First-principles data

| Formula | Space group | Functional | Remark | GeSiO4–GeSiS4 mixing energy (I-4 endmembers as reference) [meV atom⁻¹] |
|---|---|---|---|---|
| GeSiS2O2 | C2 | MACE-MPA-0 (machine-learned potential) | doubtful: the cell and its end members may not have kept one structure | 83.08 |